Relaxed structures from a DFT study of the ligand transfer F* + SOCl2 → Cl* + SOFCl, which hands Cl to a top Al atom (originally bonded to 6 F) on α-AlF3(01-12) at its sixfold site

They can include metastable forms and reference structures, such as a clean host or a free molecule. Learned potentials proposed many of the starting structures, and made any amorphous part.

A slab (Al48Cl2F144OS), relaxed in r2SCAN+rVV10 with the first 56 atoms held:
196
Lattice="13.872 0 0 0.5614 13.8607 0 0 0 27.5" pbc="T T F"
F 6.68 0.451 6
F 13.616 0.451 6.001
F 3.353 3.916 6
F 10.285 3.914 6.001
F 6.958 7.379 6.001
F 13.898 7.383 6
F 3.633 10.847 6
F 10.57 10.849 6
F 1.965 0.369 7.363
F 8.901 0.369 7.363
F 3.991 1.794 7.396
F 10.927 1.794 7.397
F 5.574 3.834 7.363
F 12.509 3.834 7.362
F 0.663 5.26 7.395
F 7.6 5.259 7.396
F 2.246 7.3 7.363
F 9.181 7.299 7.362
F 4.272 8.725 7.396
F 11.207 8.725 7.395
F 5.854 10.765 7.363
F 12.791 10.765 7.363
F 0.944 12.19 7.396
F 7.88 12.19 7.396
Al 0.153 0.141 7.579
Al 7.089 0.141 7.579
Al 3.762 3.606 7.579
Al 10.697 3.606 7.58
Al 0.434 7.072 7.579
Al 7.37 7.071 7.579
Al 4.042 10.536 7.579
Al 10.978 10.537 7.579
Al 3.605 0.18 7.966
Al 10.541 0.18 7.967
Al 0.277 3.646 7.966
Al 7.214 3.645 7.967
Al 3.886 7.111 7.966
Al 10.822 7.111 7.965
Al 0.559 10.576 7.966
Al 7.494 10.576 7.966
F 6.93 1.913 8.076
F 13.866 1.913 8.076
F 2.002 3.298 8.083
F 8.938 3.297 8.086
F 3.603 5.378 8.076
F 10.539 5.378 8.075
F 5.611 6.763 8.085
F 12.546 6.763 8.082
F 7.211 8.843 8.075
F 14.147 8.843 8.077
F 2.283 10.227 8.084
F 9.219 10.228 8.083
F 3.883 12.308 8.076
F 10.819 12.308 8.077
F 5.891 13.693 8.084
F 12.827 13.693 8.084
F 4.143 3.34 9.421
F 0.814 6.804 9.422
F 7.747 6.807 9.424
F 4.42 10.27 9.423
F 11.355 10.265 9.419
F 1.096 13.73 9.421
F 8.028 13.734 9.422
F 11.06 3.355 9.453
F 3.292 0.605 9.615
F 10.224 0.6 9.613
F 6.919 4.072 9.618
F 13.849 4.069 9.615
F 3.572 7.538 9.614
F 10.508 7.522 9.616
F 7.179 10.999 9.615
F 14.116 10.999 9.615
F 5.457 0.599 10.877
F 12.396 0.587 10.872
F 0.684 2.009 10.874
F 7.607 2.016 10.885
F 2.14 4.068 10.876
F 9.073 4.062 10.945
F 4.279 5.486 10.88
F 11.213 5.475 10.926
F 5.735 7.534 10.877
F 12.674 7.525 10.869
F 0.947 8.946 10.882
F 7.88 8.948 10.886
F 2.409 10.993 10.877
F 9.342 10.994 10.879
F 4.556 12.413 10.88
F 11.49 12.402 10.865
Al 0.275 0.276 11.136
Al 7.21 0.277 11.136
Al 3.885 3.744 11.137
Al 0.551 7.203 11.138
Al 7.487 7.208 11.141
Al 4.16 10.674 11.139
Al 11.095 10.668 11.135
Al 10.83 3.732 11.208
Al 3.743 0.282 11.348
Al 10.681 0.268 11.342
Al 4.023 7.214 11.349
Al 0.695 10.674 11.35
Al 0.428 3.739 11.352
Al 7.353 3.747 11.357
Al 10.96 7.207 11.352
Al 7.629 10.677 11.351
F 3.494 2.045 11.614
F 10.434 2.018 11.622
F 5.597 3.419 11.599
F 12.561 3.395 11.606
F 7.094 5.512 11.615
F 14.045 5.504 11.616
F 2.27 6.889 11.611
F 9.202 6.892 11.616
F 3.772 8.977 11.615
F 10.706 8.975 11.602
F 5.875 10.355 11.614
F 12.813 10.351 11.612
F 7.379 12.44 11.614
F 14.322 12.437 11.615
F 2.553 13.813 11.613
F 9.485 13.806 11.608
F 6.902 0.741 12.874
F 13.834 0.742 12.872
F 3.606 4.213 12.88
F 7.171 7.671 12.879
F 14.114 7.673 12.873
F 3.852 11.143 12.877
F 10.786 11.132 12.874
F 10.584 4.145 12.95
F 4.134 0.005 13.067
F 0.86 3.462 13.06
F 7.674 3.477 13.083
F 4.412 6.947 13.069
F 11.361 6.985 13.065
F 1.089 10.404 13.07
F 8.012 10.403 13.074
F 11.631 13.801 13.053
F 11.227 2.073 14.31
F 12.727 4.117 14.346
F 2.12 0.639 14.414
F 9.054 0.616 14.424
F 4.275 2.145 14.39
F 0.965 5.618 14.41
F 2.394 7.587 14.412
F 9.322 7.592 14.411
F 4.54 9.084 14.413
F 11.486 9.082 14.443
F 6.001 11.036 14.434
F 12.942 11.039 14.402
F 1.225 12.542 14.414
F 8.149 12.534 14.411
Al 0.376 0.42 14.518
Al 7.307 0.409 14.519
Al 3.983 3.883 14.534
F 5.726 4.102 14.541
F 7.858 5.614 14.452
Al 0.651 7.347 14.521
Al 7.585 7.351 14.526
Al 4.257 10.819 14.526
Al 11.199 10.814 14.522
Al 10.997 3.828 14.677
Al 3.883 0.405 14.902
Al 10.833 0.393 14.867
Al 7.51 3.85 14.924
Al 0.563 3.869 14.899
Al 4.152 7.338 14.908
Al 11.091 7.321 14.902
Al 0.829 10.796 14.907
Al 7.768 10.792 14.915
F 9.27 3.501 15.008
F 10.757 5.561 15.048
F 5.679 0.082 15.092
F 12.627 0.078 15.104
F 7.176 2.041 15.146
F 0.249 2.061 15.133
F 2.366 3.545 15.101
F 3.837 5.539 15.121
F 5.953 7.033 15.102
F 12.902 7.019 15.102
F 0.521 8.997 15.126
F 7.452 8.997 15.139
F 2.631 10.495 15.105
F 9.569 10.494 15.095
F 4.13 12.466 15.133
F 11.078 12.458 15.143
F 3.6 0.838 16.483
F 10.54 0.817 16.472
O 11.414 3.504 16.486
F 7.349 4.218 16.545
F 0.32 4.287 16.493
F 10.8 7.724 16.496
F 3.861 7.758 16.491
F 0.525 11.211 16.489
F 7.492 11.213 16.501
S 10.629 3.197 17.705
Cl 10.368 5.016 18.575
Cl 12.008 2.383 18.938

A slab (Al48Cl2F144OS), relaxed in r2SCAN+rVV10 with the first 56 atoms held:
196
Lattice="13.872 0 0 0.5614 13.8607 0 0 0 27.5" pbc="T T F"
F 6.68 0.451 6
F 13.616 0.451 6.001
F 3.353 3.916 6
F 10.285 3.914 6.001
F 6.958 7.379 6.001
F 13.898 7.383 6
F 3.633 10.847 6
F 10.57 10.849 6
F 1.965 0.369 7.363
F 8.901 0.369 7.363
F 3.991 1.794 7.396
F 10.927 1.794 7.397
F 5.574 3.834 7.363
F 12.509 3.834 7.362
F 0.663 5.26 7.395
F 7.6 5.259 7.396
F 2.246 7.3 7.363
F 9.181 7.299 7.362
F 4.272 8.725 7.396
F 11.207 8.725 7.395
F 5.854 10.765 7.363
F 12.791 10.765 7.363
F 0.944 12.19 7.396
F 7.88 12.19 7.396
Al 0.153 0.141 7.579
Al 7.089 0.141 7.579
Al 3.762 3.606 7.579
Al 10.697 3.606 7.58
Al 0.434 7.072 7.579
Al 7.37 7.071 7.579
Al 4.042 10.536 7.579
Al 10.978 10.537 7.579
Al 3.605 0.18 7.966
Al 10.541 0.18 7.967
Al 0.277 3.646 7.966
Al 7.214 3.645 7.967
Al 3.886 7.111 7.966
Al 10.822 7.111 7.965
Al 0.559 10.576 7.966
Al 7.494 10.576 7.966
F 6.93 1.913 8.076
F 13.866 1.913 8.076
F 2.002 3.298 8.083
F 8.938 3.297 8.086
F 3.603 5.378 8.076
F 10.539 5.378 8.075
F 5.611 6.763 8.085
F 12.546 6.763 8.082
F 7.211 8.843 8.075
F 14.147 8.843 8.077
F 2.283 10.227 8.084
F 9.219 10.228 8.083
F 3.883 12.308 8.076
F 10.819 12.308 8.077
F 5.891 13.693 8.084
F 12.827 13.693 8.084
F 4.139 3.34 9.423
F 11.075 3.335 9.42
F 0.814 6.799 9.42
F 7.745 6.805 9.423
F 4.425 10.27 9.42
F 1.097 13.733 9.421
F 8.028 13.738 9.425
F 11.341 10.287 9.453
F 3.293 0.606 9.615
F 10.227 0.588 9.618
F 6.897 4.07 9.615
F 13.835 4.07 9.614
F 3.573 7.535 9.616
F 10.509 7.525 9.615
F 7.197 11.003 9.617
F 14.123 11.005 9.612
F 5.456 0.604 10.88
F 12.394 0.593 10.87
F 0.667 2.015 10.877
F 7.601 2.019 10.883
F 2.128 4.062 10.874
F 9.062 4.065 10.878
F 4.274 5.483 10.884
F 11.21 5.47 10.874
F 5.736 7.53 10.881
F 12.676 7.516 10.876
F 0.963 8.94 10.867
F 7.884 8.947 10.883
F 2.418 10.998 10.862
F 9.353 10.995 10.935
F 4.559 12.416 10.883
F 11.494 12.406 10.937
Al 0.272 0.273 11.134
Al 7.209 0.279 11.141
Al 3.879 3.744 11.139
Al 10.815 3.738 11.135
Al 0.554 7.206 11.135
Al 7.49 7.209 11.14
Al 4.164 10.675 11.135
Al 11.107 10.661 11.209
Al 0.414 3.743 11.347
Al 0.707 10.67 11.34
Al 3.744 0.284 11.351
Al 10.679 0.277 11.354
Al 7.349 3.748 11.35
Al 4.023 7.213 11.351
Al 10.961 7.198 11.351
Al 7.635 10.678 11.356
F 3.492 2.047 11.616
F 10.426 2.044 11.6
F 5.594 3.423 11.613
F 12.534 3.417 11.609
F 7.096 5.51 11.614
F 14.041 5.506 11.615
F 2.271 6.885 11.613
F 9.203 6.876 11.609
F 10.713 8.948 11.621
F 3.773 8.977 11.614
F 12.841 10.326 11.606
F 5.876 10.353 11.602
F 7.376 12.445 11.614
F 14.328 12.434 11.616
F 2.552 13.82 11.613
F 9.485 13.824 11.621
F 6.9 0.75 12.879
F 13.835 0.745 12.869
F 3.566 4.21 12.876
F 10.504 4.184 12.878
F 7.179 7.673 12.876
F 14.119 7.678 12.872
F 3.86 11.141 12.876
F 1.149 10.39 13.047
F 10.852 11.065 12.953
F 4.135 0.018 13.073
F 11.078 0.071 13.073
F 0.808 3.469 13.065
F 7.735 3.477 13.071
F 4.406 6.941 13.074
F 11.349 6.879 13.062
F 7.976 10.403 13.075
F 11.504 9.006 14.337
F 13.004 11.052 14.309
F 2.122 0.656 14.414
F 4.263 2.153 14.426
F 5.717 4.11 14.411
F 12.66 4.099 14.397
F 0.94 5.61 14.399
F 7.866 5.611 14.413
F 2.394 7.567 14.434
F 9.331 7.555 14.415
F 4.536 9.078 14.41
F 1.252 12.548 14.405
F 8.147 12.553 14.419
Al 0.381 0.422 14.512
Al 7.307 0.425 14.527
F 9.048 0.672 14.456
F 11.202 2.15 14.497
Al 3.976 3.889 14.525
Al 10.914 3.886 14.529
Al 0.65 7.349 14.519
Al 7.59 7.351 14.525
Al 4.261 10.816 14.526
F 6 11.033 14.459
Al 11.265 10.745 14.68
Al 3.881 0.404 14.913
Al 10.819 0.389 14.908
Al 0.548 3.868 14.899
Al 7.479 3.871 14.909
Al 4.162 7.333 14.915
Al 11.103 7.324 14.898
Al 0.837 10.799 14.862
Al 7.782 10.792 14.912
F 9.541 10.461 15.04
F 11.052 12.488 15.038
F 5.678 0.1 15.105
F 12.636 0.079 15.098
F 0.243 2.066 15.124
F 7.164 2.073 15.132
F 2.348 3.564 15.099
F 9.279 3.565 15.098
F 3.85 5.532 15.137
F 10.795 5.52 15.139
F 5.959 7.021 15.094
F 12.91 7.008 15.108
F 0.525 9.002 15.123
F 7.451 8.987 15.143
F 2.633 10.495 15.109
F 4.125 12.466 15.125
F 10.577 0.693 16.534
F 3.584 0.81 16.499
F 0.248 4.285 16.482
F 7.179 4.288 16.492
F 10.804 7.708 16.49
F 3.88 7.755 16.499
O 11.712 10.433 16.487
F 0.541 11.231 16.465
F 7.51 11.214 16.504
S 11.99 11.32 17.644
Cl 10.153 11.669 18.443
Cl 12.762 10.051 19.013
